First-principles data

formula & space group & case & theory & remark & result & observed \\
\hline
Nb2NiAl3 & P63/mmc & -2.4% biaxial strain in the (10-10) plane & r²SCAN & - & lattice constant c 7.601 Å; density 6.328 g/cm³; mean distance to the nearest neighbour 2.517 Å; shortest distance from Ni to its first shell of neighbours 2.402 Å; longest distance from Ni to its first shell of neighbours 2.426 Å; strain normal to the (10-10) plane 1.315 % & - \\
cubic Zr$_{6}$AuSn & No. 200 & - & GGA-PBEsol & without LO-TO splitting & top optical phonon 257 cm⁻¹ & - \\
hcp Co & P63/mmc & - & DFT-LDA & - & net moment 1.57 μB per atom & saturation moment per atom = 1.7 μB (hcp) \\
monoclinic C$_{2}$H$_{10}$BN & No. 14 & - & HSE06+D3 & - & mean electron mass 1.55 electron masses & - \\